Computed values

gaseous In(SH) (name: (sulfanyl)indium) was studied in r2SCAN-D4//ωB97X-D3(BJ) (remark: not checked against measurements), where its IE_v equals 8.46 eV, its IE_ad equals 8.46 eV, its vertical electron affinity equals 0.50 eV, its adiabatic EA equals 0.58 eV and its vertical photodetachment energy of the anion equals 0.60 eV.
Within ωB97M-V//ωB97X-D3(BJ), gaseous RuOI2 (name: diiodooxoruthenium) (remark: not checked against measurements; a ground state's spin is unsure) is found to have an IE_v of 9.04 eV, an IE_ad of 9.05 eV and an adiabatic EA of 3.31 eV.
Within B2GP-PLYP-D3(BJ)//ωB97X-D3(BJ), gaseous ZrS2 (name: zirconium disulfide) (remark: not checked against measurements; spin-contaminated) is found to have an IE_v of 8.45 eV.
Within CCSD(T)//ωB97X-D3(BJ), gaseous Ru(CO)(PH3) (name: carbonyl(phosphine)ruthenium) (remark: not checked against measurements; a ground state's spin is unsure) is found to have an IE_v of 6.95 eV, an IE_ad of 6.57 eV, a vertical electron affinity of 1.11 eV and an adiabatic EA of 1.21 eV.
Within r2SCAN-D4//ωB97X-D3(BJ), gaseous P(OH)3 (name: trihydroxyphosphine) (remark: not checked against measurements) is found to have an IE_v of 9.57 eV, an IE_ad of 8.55 eV, an adiabatic electron affinity (anion is a weakly bound complex of fragments) of 0.25 eV and a vertical photodetachment energy of the anion (loosely associated fragments) of 1.13 eV.
Within CCSD(T)//ωB97X-D3(BJ), gaseous CrMe2 (name: dimethylchromium) (remark: not checked against measurements) is found to have an IE_v of 7.96 eV, an adiabatic ionisation energy to the rearranged cation of 6.34 eV, a vertical electron affinity of 0.37 eV, an adiabatic EA of 0.95 eV and a vertical photodetachment energy of the anion of 1.46 eV.
gaseous GaMe(O2CH) (name: (formato)(methyl)gallium) was studied in ωB97M-V//ωB97X-D3(BJ) (remark: not checked against measurements), where its IE_v equals 7.88 eV, its IE_ad equals 6.66 eV, its vertical electron affinity equals 1.00 eV, its adiabatic EA equals 1.67 eV and its vertical photodetachment energy of the anion equals 2.22 eV.
gaseous YHEt2 (name: diethylhydridoyttrium) was studied in ωB97M-V//ωB97X-D3(BJ) (remark: not checked against measurements), where its IE_v equals 8.19 eV, its adiabatic ionisation energy to the rearranged cation equals 7.32 eV, its AEA with rearrangement upon electron attachment equals 0.40 eV and its anion vertical detachment energy (after anion rearrangement) equals 0.75 eV.
Within PBE0-D3(BJ)//ωB97X-D3(BJ), gaseous Ge(OH)(hfac) (name: (hexafluoroacetylacetonato)(hydroxo)germanium) (remark: not checked against measurements) is found to have an IE_v of 9.69 eV, an IE_ad of 8.96 eV, a vertical electron affinity of 1.55 eV, an adiabatic EA of 2.24 eV and a vertical photodetachment energy of the anion of 2.86 eV.
Within PBE0-D3(BJ)//ωB97X-D3(BJ), gaseous CoCp(PH3) (name: (cyclopentadienyl)(phosphine)cobalt) (remark: not checked against measurements) is found to have an IE_v of 6.43 eV, an IE_ad of 6.26 eV, an adiabatic EA of 0.00 eV and a vertical photodetachment energy of the anion of 0.34 eV.
gaseous TaMe5 (name: pentamethyltantalum) was studied in B2GP-PLYP-D3(BJ)//ωB97X-D3(BJ) (remark: not checked against measurements), where its IE_v equals 8.84 eV, its adiabatic ionisation energy to the rearranged cation equals 7.60 eV, its vertical electron affinity equals 0.08 eV, its adiabatic EA equals 0.36 eV and its vertical photodetachment energy of the anion equals 0.72 eV.
gaseous SiF3I (name: trifluoroiodosilane) was studied in r2SCAN-D4//ωB97X-D3(BJ) (remark: this method's mean absolute error is over its lab check's limit), where its IE_v equals 10.70 eV.
gaseous Mn(allyl) (name: (allyl)manganese) was studied in CCSD(T)//ωB97X-D3(BJ) (remark: not checked against measurements), where its IE_v equals 7.07 eV, its IE_ad equals 6.78 eV, its vertical electron affinity equals 0.69 eV, its adiabatic EA equals 0.73 eV and its vertical photodetachment energy of the anion equals 1.21 eV.
gaseous AuMe(PH3) (name: methyl(phosphine)gold) was studied in PBE0-D3(BJ)//ωB97X-D3(BJ) (remark: not checked against measurements), where its IE_v equals 8.65 eV and its IE_ad equals 8.34 eV.
Within PBE0-D3(BJ)//ωB97X-D3(BJ), gaseous Ti(iPr)Cl3 (name: trichloro(isopropyl)titanium) (remark: not checked against measurements) is found to have an IE_v of 9.42 eV, an IE_ad of 8.66 eV, a vertical electron affinity of 1.66 eV, an adiabatic EA of 2.16 eV and a vertical photodetachment energy of the anion of 2.54 eV.
gaseous CdF (name: cadmium monofluoride) was studied in r2SCAN-D4//ωB97X-D3(BJ) (remark: not checked against measurements), where its IE_v equals 9.23 eV, its IE_ad equals 9.15 eV, its vertical electron affinity equals 1.92 eV, its adiabatic EA equals 2.05 eV and its vertical photodetachment energy of the anion equals 2.26 eV.
gaseous WOF4(OMe2) (name: (dimethyl ether)tetrafluorooxotungsten) was studied in PBE0-D3(BJ)//ωB97X-D3(BJ) (remark: not checked against measurements), where its IE_v equals 11.29 eV, its first adiabatic ionization energy (cation fragmented but still loosely held together) equals 10.14 eV, its vertical electron affinity equals 1.17 eV, its adiabatic EA equals 1.72 eV and its vertical photodetachment energy of the anion equals 2.42 eV.
gaseous IrHF3 (name: trifluorohydridoiridium) was studied in PBE0-D3(BJ)//ωB97X-D3(BJ) (remark: not checked against measurements), where its IE_v equals 10.80 eV, its IE_ad equals 10.14 eV, its vertical electron affinity equals 2.32 eV, its adiabatic EA equals 3.66 eV and its vertical photodetachment energy of the anion equals 4.29 eV.
gaseous SbCl3(OH2) (name: aquatrichloroantimony) was studied in B2GP-PLYP-D3(BJ)//ωB97X-D3(BJ) (remark: not checked against measurements), where its IE_v equals 10.24 eV, its IE_ad equals 9.64 eV, its vertical electron affinity equals 0.23 eV, its adiabatic electron affinity (anion is a weakly bound complex of fragments) equals 1.93 eV and its vertical photodetachment energy of the anion (loosely associated fragments) equals 3.93 eV.
Within PBE0-D3(BJ)//ωB97X-D3(BJ), gaseous CoMe(CO)3 (name: tricarbonyl(methyl)cobalt) (remark: not checked against measurements; the double hybrid and the other functionals disagree; a ground state's spin is unsure) is found to have an IE_v of 7.59 eV, an IE_ad of 7.30 eV, a vertical electron affinity of 0.96 eV and an adiabatic EA of 1.64 eV.
Within ωB97M-V//ωB97X-D3(BJ), gaseous RuCl(CO)4 (name: tetracarbonylchlororuthenium) (remark: not checked against measurements) is found to have an IE_v of 7.86 eV, an IE_ad of 7.52 eV, a vertical electron affinity of 2.06 eV, an adiabatic EA of 2.64 eV and a vertical photodetachment energy of the anion of 3.71 eV.
Within ωB97M-V//ωB97X-D3(BJ), gaseous Rh(acac)(C2H4) (name: (acetylacetonato)(ethylene)rhodium) (remark: not checked against measurements) is found to have an IE_v of 7.21 eV, an IE_ad of 7.01 eV, a vertical electron affinity of 0.32 eV, an adiabatic EA of 1.05 eV and a vertical photodetachment energy of the anion of 1.84 eV.
gaseous In(OH) (name: hydroxoindium) was studied in B2GP-PLYP-D3(BJ)//ωB97X-D3(BJ) (remark: not checked against measurements), where its IE_v equals 9.22 eV and its IE_ad equals 9.15 eV.
Within B2GP-PLYP-D3(BJ)//ωB97X-D3(BJ), gaseous In(OMe) (name: methoxoindium) (remark: not checked against measurements) is found to have an IE_v of 8.86 eV and an IE_ad of 8.34 eV.
Within B2GP-PLYP-D3(BJ)//ωB97X-D3(BJ), gaseous SnCl3(NMe2) (name: trichloro(dimethylamido)tin) (remark: not checked against measurements) is found to have an IE_v of 9.02 eV, an IE_ad of 8.30 eV, a vertical electron affinity of 0.62 eV, an adiabatic EA of 1.99 eV and a vertical photodetachment energy of the anion of 3.21 eV.
gaseous ZrF(OH) (name: fluoro(hydroxo)zirconium) was studied in B2GP-PLYP-D3(BJ)//ωB97X-D3(BJ) (remark: not checked against measurements; a ground state's spin is unsure; not a one-electron transition, so may not be a spectrum's first strong band), where its IE_v equals 6.87 eV.
gaseous SnH3(SH) (name: trihydrido(sulfanyl)tin) was studied in PBE0-D3(BJ)//ωB97X-D3(BJ) (remark: not checked against measurements), where its IE_v equals 9.47 eV, its IE_ad equals 9.17 eV, its adiabatic EA equals 0.36 eV and its vertical photodetachment energy of the anion equals 1.67 eV.
Within CCSD(T)//ωB97X-D3(BJ), gaseous GeMe2(vinyl) (name: dimethyl(vinyl)germanium) (remark: not checked against measurements) is found to have an IE_v of 7.16 eV, an IE_ad of 6.26 eV, a vertical electron affinity of 0.72 eV, an adiabatic EA of 1.38 eV and a vertical photodetachment energy of the anion of 1.91 eV.
Within r2SCAN-D4//ωB97X-D3(BJ), gaseous BH2Me (name: methylborane) (remark: this method's mean absolute error is over its lab check's limit) is found to have an IE_v of 11.49 eV.
gaseous Zn(SiH3) (name: (silyl)zinc) was studied in B2GP-PLYP-D3(BJ)//ωB97X-D3(BJ) (remark: not checked against measurements), where its IE_v equals 7.04 eV, its IE_ad equals 6.78 eV, its vertical electron affinity equals 0.92 eV, its adiabatic EA equals 1.21 eV and its vertical photodetachment energy of the anion equals 1.49 eV.
Within r2SCAN-D4//ωB97X-D3(BJ), gaseous RhCp(CO)(PH3) (name: carbonyl(cyclopentadienyl)(phosphine)rhodium) (remark: not checked against measurements) is found to have an IE_v of 6.93 eV, an IE_ad of 6.74 eV, an adiabatic EA of 0.42 eV and a vertical photodetachment energy of the anion of 1.06 eV.
gaseous AsFCl2 (name: dichlorofluoroarsine) was studied in r2SCAN-D4//ωB97X-D3(BJ) (remark: this method's mean absolute error is over its lab check's limit), where its IE_v equals 10.98 eV.